Calculated properties

compound; system; theory; remark; nuclear quadrupole coupling constant C_Q of ¹⁷O [MHz]; electric-field-gradient (EFG) asymmetry η
am-InGaZnO4; "O atom (bonded to 2 In and 1 Ga; 3.13 Å from the defect) at an O vacancy holding two H (charge +2; as one H on metal and a hydroxyl; the missing O was bonded to 2 Ga and 1 Zn; nearest metals Ga at 2.0 Å, Zn at 2.1 Å, Ga at 2.5 Å, Ga at 3.1 Å and In at 3.4 Å)"; r2SCAN; "such values missed their lab check; a learned potential made the glass"; 5.57; 0.15